First-principles data

| Formula | Symmetry | System | Method | Remark | Result |
|---|---|---|---|---|---|
| unterminated amorphous InGaZnO4 | - | one impact of a neutral 25 eV Ar atom, incident along the normal, aimed at a point 0.1 Å from the middle of the widest gap between the top atoms, on a line that passes 1.13 Å from O 1.8 Å below the top and 1.83 Å from Zn 2.4 Å below the top, slab at 0 K | r2SCAN molecular dynamics | the total energy wasn't well conserved; one trajectory, not a mean; a learned potential made the glass | max. recoil energy (target O atoms) 6.26 eV; max. recoil energy (target In atoms) 3.94 eV; max. recoil energy (target Ga atoms) 0.60 eV; max. recoil energy (target Zn atoms) 2.08 eV |
| Ge-I | - | sulfur at a substitutional site, charge +2 | GGA-PBEsol | from a small supercell, whose images affect the defect strongly; the host's gap nearly or wholly closes in this functional; the force constants are rough; sensitive to a small gap between the defect's levels | spring constant along the S–Ge axis for each of the 4 nearest Ge atoms 1.3 eV/Å² |
| one Sr atom on a free-standing 1H-MoTe2 sheet with an isolated Mo vacancy | - | - | r2SCAN+rVV10 | this method missed its lab check | depth of the deepest binding site below the free-atom energy (positive if bound) 4.29 eV; ETS (through-sheet penetration, free atom = 0) -1.96 eV; energy relative to bulk Sr at its deepest site -2.31 eV; energy of the penetration transition state referenced to bulk Sr 0.02 eV; ΔE at the most stable site, relative to an adatom on the defect-free sheet -2.86 eV; energy at the through-sheet saddle point with respect to an adatom on the defect-free sheet -0.54 eV |
| free-standing (-111) slab of monoclinic (P21/c) Hf0.5Zr0.5O2 with 6 cation layers | - | Hf and Zr in alternate planes, with 2 H2O taken up on each face, doped with 2 La for Hf and 1 O vacancy per 44 Å² cell, dopants in the outermost cation layer at the face with the higher vacuum level before doping | r2SCAN+rVV10 | not checked against measurements; includes a lasting rearrangement of the host; sensitive to the arrangement of H; the k-mesh can miss a band edge | vacuum level minus VBM at the face whose vacuum level was higher before doping 6.25 eV; ionisation potential at the surface with the lower vacuum level before doping 6.57 eV; EA, face with the higher undoped vacuum level 1.91 eV; electron affinity at the face with the lower vacuum level before doping 2.23 eV; calculated Eg (counting any surface states) 4.34 eV |
| AlH(CH3)2 adsorbed on Al/Ir-terminated IrAl(110) precovered with 9.8 F per nm² | - | 1.02 nm² cell | rev-vdW-DF2 | this method missed its lab check on clean surfaces; the surface itself rearranges; the layer rearranges into a higher form than its reference, and a lower one may exist; an adsorbed state may be short-lived; it may split as it lands; the layer has a lower arrangement that the search missed; the search may have missed a lower arrangement of the layer; may include a further rebuilding of the surface | adsorption energy, with more negative values meaning stronger binding -4.08 eV |
| monoclinic ZrO2 | P21/c | La on Zr's site next to N on O's site, charge +3, spin 1/2, on the O site with 3 Zr at a mean 2.09 Å, about C1 symmetry, nucleus: N with 2 O at 1.34 to 1.36 Å, 2 Zr at 2.54 to 2.58 Å and 1 La at 3.00 Å, part of the defect and with the most spin | HSE | - | ¹⁴N isotropic hyperfine coupling constant 42.5 MHz; nitrogen-14 anisotropic hyperfine parameter (A∥ − a)/2 40.9 MHz; quadrupolar coupling constant CQ for nitrogen-14 4.87 MHz; EFG asymmetry parameter η 0.38; net unpaired spin inside the atomic Voronoi polyhedron 0.660 electrons; s-projected spin magnetization within the atom's PAW sphere 0.023 electrons |
| intermediate of the gas-phase protolysis PtH(CH3)(cod) + H2 → PtH2(cod) + CH4 | - | singlet, whose only reacting bonds are the old Pt-C and the new Pt-H; cod: 1,5-cyclooctadiene | ωB97X-D3(BJ) | - | r_Pt–C (bond cleaved in the reaction) 2.16 angstrom; bond order (Mayer) of the Pt–C bond broken on going from reactants to products 0.77; length of the H-H bond cleaved in the reaction 2.08 angstrom; MBO(H–H), bond broken by the reaction 0.04; separation of the platinum and hydrogen atoms between which the reaction forms a bond 1.62 angstrom; Mayer bond order for the platinum–hydrogen bond established in the course of the reaction 0.76 |
| w-AlN | - | aluminum-site calcium adjacent to nitrogen-site carbon, charge +1, spin 1/2, about Cs symmetry, nucleus: N with 4 Al at 1.87 to 1.90 Å, 5.18 Å from the atom with the most spin | DD-PBE0 on HSE06 geometries | this charge is never the stable one | ¹⁴N isotropic hyperfine coupling constant -4.59 MHz; nitrogen-14 anisotropic hyperfine parameter (A∥ − a)/2 -2.40 MHz; quadrupolar coupling constant CQ for nitrogen-14 0.41 MHz; net unpaired spin inside the atomic Voronoi polyhedron -0.046 electrons |